Simulation summary

We ran r2SCAN on O vacancy in the vicinity of the a-In$_3$GaZn$_2$O$_8$/a-Al$_2$O$_3$ interface (1.1 Å into the amorphous In3GaZn2O8 from interface 1, at a site bonded to 1 Ga + 1 In + 1 Zn) (remark: one site in one model; one charge is only metastable; the glass itself may hold the carrier; includes a wider rearrangement of the stack; not converged with the cell's size; a lower structure may be missing; the same calculation in HSE06 missed its lab check) and found that its defect level (+2/0) above E$_V$ of a-In$_3$GaZn$_2$O$_8$ is 2.03 eV.
When an O vacancy with added H and F near the interface of amorphous HfO2 on amorphous In3GaZn2O8 (0.5 Å into the amorphous In3GaZn2O8 from interface 1) is calculated with HSE06 (remark: one site in one model; one charge is only metastable; the glass itself may hold the carrier; this method missed its lab check), the defect level (+2/0) above E$_V$ of a-In$_3$GaZn$_2$O$_8$ is 2.51 eV.